Simulation summary

Q: What does r²SCAN+rVV10 give for As2Te3(001) [C2/m] covered by Zr5Ge3(0001) [P6_3/mcm] (remark: this method failed a lab check: work of separation)?
A: The work of separation is 2.98 J/m².